## Li2PtSb (F-43m)
r2SCAN+rVV10 results
net magnetization: 0.00 Bohr magnetons per atom

## Cs8Fe8SnSi15O48 (P1)
r2SCAN+U results
density ρ: 3.47 g/cm3
signed distance to the hull of all other phases (positive above): 22 meV per atom

## NbW (No. 221)
r²SCAN results
density ρ: 13.69 g/cm3
signed distance to the hull of all other phases (positive above): 27 meV per atom
cohesive energy of the solid: 7.22 eV per atom
density of states at the Fermi energy: 0.58 per eV per atom

## ordered RuGa0.5Al0.5 (No. 225)
r2SCAN, from the Fermi surface results
average Drude plasma frequency: 7.23 eV

## BaCoGa6 (No. 123), (102) slab, no spin
GGA-PBEsol results
surface energy γ: 0.94 J/m²

## Ca3CdS4 (No. 221)
r2SCAN+rVV10 results
heat of formation: -2.03 eV per atom

## K4Na14Ba9O18 (No. 12)
r2SCAN with spin-orbit coupling results
proportion of Rashba-type spin texture at the CB edge calculated with r²SCAN: 0.00 %
valley splitting energy at the top of the valence band with the r2SCAN meta-GGA: 0.000 meV

## Mn2(TeO3)3 (No. 19)
r²SCAN results
atomic volume: 13.4 Å³ per atom

## NaBa2IrO6 (No. 225), neutral O vacancy, O-rich
r²SCAN results
formation energy: 0.84 eV

## CuTe (P-3m1)
r2SCAN+D4 results
G: 11 GPa
tensile modulus: 30 GPa

## KSiB5 (No. 99)
r²SCAN results
r2SCAN-calculated ε_inf: 6.91

## SrLa2AlO4N (No. 140)
HSE results
net magnetization: 0.00 Bohr magnetons per atom